At the BEEF-vdW on rescaled rev-vdW-DF2 geometries level, a layer of atomic N on the ferromagnetic Co(0001) surface (10.5 N atoms/nm²) (remark: the same calculation in rev-vdW-DF2 missed its lab check on pure metals) shows a ⟨E_ads⟩ per N, reference NH₃(g) − 3/2 H₂(g), negative if exothermic of 1.00 eV.